DFT results

WC run on tetragonal zirconium disulphide in P42/nmc, #137 (remark: doubtful: it includes the strain energy of another functional's geometry) finished: energy relative to the Fm-3m structure = -56.53 meV/atom
rSCAN run on anticotunnite dirubidium sulfide (remark: doubtful: it includes the strain energy of another functional's geometry) finished: energy relative to the Fm-3m structure = 15.78 meV/atom